Within RPBE, the (001) surface plane of LuRuSi (#129) is found to have a RPBE ΔE_ads(*H) of -0.21 eV. The (110) surface plane of full-Heusler Rh₂MnGe was studied in RPBE, where its RPBE ΔE_ads(*H) equals -0.52 eV, its CH₃ adsorption energy using the revised PBE functional of Hammer, Hansen and Nørskov equals 0.89 eV and its H adsorption energy minus CH₃ adsorption energy (RPBE) equals -1.41 eV. Within RPBE, the (100) surface plane of CrMn₂SnC (#123) is found to have a RPBE ΔE_ads(*H) of -0.24 eV, a CH₃ adsorption energy using the revised PBE functional of Hammer, Hansen and Nørskov of 1.07 eV and a H adsorption energy minus CH₃ adsorption energy (RPBE) of -1.31 eV. Within RPBE, the (101) surface plane of MoRuAs₂ (#11) is found to have a RPBE ΔE_ads(*H) of -0.34 eV. Within RPBE, the (112̄1) surface plane of NdNiIn (#189) is found to have a RPBE ΔE_ads(*H) of -0.59 eV, a RPBE ΔE_ads(*N) of -0.67 eV and a RPBE adsorption energy difference E_ads(H) − E_ads(N) of 0.08 eV. Within RPBE, the (10-10) surface of Cu3CdZnIn (P63mc) is found to have a RPBE ΔE_ads(*H) of 0.00 eV, a CH₃ adsorption energy using the revised PBE functional of Hammer, Hansen and Nørskov of 1.12 eV and a H adsorption energy minus CH₃ adsorption energy (RPBE) of -1.12 eV. The (101̄1) surface plane of Pt₃AuBi₈ (#148) was studied in RPBE, where its RPBE ΔE_ads(*H) equals 0.13 eV, its OH adsorption energy using the revised PBE functional of Hammer, Hansen and Nørskov equals 0.67 eV and its H adsorption energy minus OH adsorption energy (RPBE) equals -0.54 eV. Within RPBE, the (100) surface of monoclinic CoSb2 (P21/c) is found to have a RPBE ΔE_ads(*H) of -0.01 eV, a CO adsorption energy using the revised PBE functional of Hammer, Hansen and Nørskov of -1.37 eV and a H adsorption energy minus CO adsorption energy (RPBE) of 1.36 eV. Within RPBE, the (111) surface plane of NiRhAs (#129) is found to have a RPBE ΔE_ads(*H) of -0.55 eV, a CH₃ adsorption energy using the revised PBE functional of Hammer, Hansen and Nørskov of 0.88 eV and a H adsorption energy minus CH₃ adsorption energy (RPBE) of -1.43 eV. The (112) surface plane of MnFeCo₄Ge₂ (#123) was studied in RPBE, where its RPBE ΔE_ads(*H) equals -0.60 eV, its RPBE ΔE_ads(*N) equals -0.38 eV and its RPBE adsorption energy difference E_ads(H) − E_ads(N) equals -0.22 eV. Within RPBE, the (001) surface plane of HfRhAu₂ (#59) is found to have a RPBE ΔE_ads(*H) of -0.21 eV, a CO adsorption energy using the revised PBE functional of Hammer, Hansen and Nørskov of -0.91 eV and a H adsorption energy minus CO adsorption energy (RPBE) of 0.70 eV. The (112) surface plane of CuZn (#129) was studied in RPBE (remark: relaxed again to a volume 9% larger than its try's), where its RPBE ΔE_ads(*H) equals -0.14 eV, its CH₃ adsorption energy using the revised PBE functional of Hammer, Hansen and Nørskov equals 1.29 eV and its H adsorption energy minus CH₃ adsorption energy (RPBE) equals -1.43 eV. The (10-14) surface of Ac2AsTe (R-3m) was studied in RPBE, where its RPBE ΔE_ads(*H) equals 0.13 eV, its CO adsorption energy using the revised PBE functional of Hammer, Hansen and Nørskov equals -0.41 eV and its H adsorption energy minus CO adsorption energy (RPBE) equals 0.54 eV. The (010) surface of NdRhSn2 (Cmcm) was studied in RPBE, where its RPBE ΔE_ads(*H) equals -0.10 eV, its CH₃ adsorption energy using the revised PBE functional of Hammer, Hansen and Nørskov equals 0.77 eV and its H adsorption energy minus CH₃ adsorption energy (RPBE) equals -0.87 eV. Within RPBE, the (101) surface plane of ThTcSi (#62) is found to have a RPBE ΔE_ads(*H) of -0.64 eV, a RPBE ΔE_ads(*N) of -1.23 eV and a RPBE adsorption energy difference E_ads(H) − E_ads(N) of 0.59 eV. The (001) surface plane of Co₂Ni₄Zn₃ (#10) was studied in RPBE, where its RPBE ΔE_ads(*H) equals -0.34 eV, its CH₃ adsorption energy using the revised PBE functional of Hammer, Hansen and Nørskov equals 1.07 eV and its H adsorption energy minus CH₃ adsorption energy (RPBE) equals -1.41 eV.